With r2SCAN meta-GGA, we obtain for B4 C3 Cu4 Y3 [#139] a volume of 12.1 Å³ per atom. With r2SCAN meta-GGA, we obtain for Ga3 La2 Zn1 [#69] a volume of 23.9 Å³ per atom. With r2SCAN meta-GGA, we obtain for Hf4 In1 Zr1 [#12] a volume of 22.2 Å³ per atom. With r2SCAN meta-GGA, we obtain for RbK2PdF5 [P4/mbm] a volume of 17.7 Å³ per atom.